First-principles data

formula & case & functional & remark & ε(+1/0) − E_VBM, a-In2O3 [eV] \\
\hline
Al_In with added F near the a-HfO2/a-In2O3 interface & 6.7 Å from interface 1 on the amorphous In2O3 side & TASK & one site in one model; a metastable level in HSE06; the glass itself may hold the carrier; includes a wider rearrangement of the stack; involves a charge at which the stack's own anions bond to each other; the same calculation in HSE06 missed its lab check & 0.99 \\